Computed values

When iridium substituting for zinc (Ir(Zn)) (site 2 of 3) in Mo₂Zn₃O₉ [P2₁/m] (1 in 6) is calculated with GGA-PBEsol, the cell spin magnetic moment is 1 μ_B.
When cobalt substituting for mercury (Co(Hg)) in HgCu₂SiS₄ [Pmn2₁] (1 in 4) is calculated with DFT-LDA, the cell spin magnetic moment is 3.002 μ_B and the highest spin magnetic moment among all atomic sites is 2.076 μ_B.